r2SCAN run on Si3C4 (Pna21) (remark: without LO-TO splitting) finished: maximum zone-center phonon frequency (no LO-TO splitting) = 1646 1/cm
r2SCAN+U run on CaCoTi2O6 (R3) (remark: without LO-TO splitting) finished: maximum zone-center phonon frequency (no LO-TO splitting) = 727 1/cm
r2SCAN+rVV10 run on Pb7GeTe8 (Fm-3m) (remark: without LO-TO splitting) finished: maximum zone-center phonon frequency (no LO-TO splitting) = 114 1/cm
r2SCAN run on Cs3LiSi4As4Te4 (R3m) (remark: without LO-TO splitting) finished: maximum zone-center phonon frequency (no LO-TO splitting) = 443 1/cm
r2SCANh run on NaAu3Ga4S8 (Pbam) (remark: without LO-TO splitting) finished: maximum zone-center phonon frequency (no LO-TO splitting) = 405 1/cm
r2SCAN+U run on Cu2ZnTi2Ta2O12 (Pnnn) (remark: without LO-TO splitting) finished: maximum zone-center phonon frequency (no LO-TO splitting) = 835 1/cm
HSEsol run on CsHgBSe3 (Cmcm) (remark: without LO-TO splitting) finished: maximum zone-center phonon frequency (no LO-TO splitting) = 809 1/cm
r2SCAN run on AlB3O6 (P63/m) (remark: without LO-TO splitting) finished: maximum zone-center phonon frequency (no LO-TO splitting) = 1514 1/cm